Calculated properties

## PtHf2Se6 (R-3)
SCAN results
remark: doubtful: it includes the strain energy of another functional's geometry
E_form: -1.1 eV/atom

## AlNi12P3 (P4/mmm)
r2SCAN meta-GGA results
E_form: -0.3 eV/atom

## SnPd3 (P6_3/mmc)
r2SCAN meta-GGA results
E_form: -0.5 eV/atom

## Sr4Sb2O (I4mm)
SevenNet-l3i5 (machine-learned potential) results
E_form: -1.6 eV/atom

## Sn2ZrS4Se2 (Cm)
LAK results
remark: doubtful: it includes the strain energy of another functional's geometry
E_form: -0.8 eV/atom

## WPO4F (C2/c)
r²SCAN-L results
remark: doubtful: it includes the strain energy of another functional's geometry
E_form: -2.0 eV/atom

## MnPt5 (Cmmm)
DFT-LDA results
remark: doubtful: it includes the strain energy of another functional's geometry
E_form: -0.1 eV/atom

## SnGe12Si (R3m)
PET-OMAD-S (machine-learned potential) results
E_form: 0.0 eV/atom

## MoW5Ta (Fmm2)
r²SCAN+SOC results
remark: doubtful: it includes the strain energy of another functional's geometry
E_form: 0.0 eV/atom

## TaCu2Al5 (I4/mmm)
SCAN+rVV10 results
remark: doubtful: it includes the strain energy of another functional's geometry
E_form: -0.2 eV/atom

## Ca4P2HBr (R-3m)
HSE06 hybrid DFT results
remark: doubtful: it includes the strain energy of another functional's geometry
E_form: -1.3 eV/atom

## I3F (Cmc21)
PET-MAD-S 1.6+D3(BJ) (machine-learned potential) results
E_form: -0.7 eV/atom

## stannite-type InMn2CuSe4
SevenNet-0 (machine-learned potential) results
E_form: -0.4 eV/atom

## Nb2FeCo2 (Immm)
r2SCAN meta-GGA results
remark: doubtful: it includes the strain energy of another functional's geometry
E_form: 0.1 eV/atom

## AlBiO3 (Pcca)
revTPSS results
remark: doubtful: it includes the strain energy of another functional's geometry
E_form: -2.1 eV/atom

## MoZrTi2S8 (P2/m)
DFT-LDA results
remark: doubtful: it includes the strain energy of another functional's geometry
E_form: -1.4 eV/atom

## Zn3Cr4Hf (P4/mmm)
DFT (PBEsol) results
remark: not the ground state
E_form: 0.4 eV/atom

## HgAgKS2 (P1)
vdW-DF-C09 results
remark: doubtful: it includes the strain energy of another functional's geometry
E_form: -0.6 eV/atom

## Hf3Mn2Ag (P4/mmm)
HSE06 hybrid DFT results
E_form: 0.3 eV/atom

## Ni4Co (I4/m)
BEEF-vdW results
remark: doubtful: it includes the strain energy of another functional's geometry
E_form: 0.0 eV/atom

## Nb6CoRh (P-4m2)
MACE-MPA-0 (machine-learned potential) results
E_form: -0.2 eV/atom

## ZnMgGeO4 (Cm)
WC results
remark: doubtful: it includes the strain energy of another functional's geometry
E_form: -1.9 eV/atom

## C18H10Cl2O2S2 (P2_1/c)
HSE06+D3(BJ) results
E_form: -0.1 eV/atom

## Zn2LaSrSi2 (C2/c)
PET-OMat-S (machine-learned potential) results
E_form: -0.5 eV/atom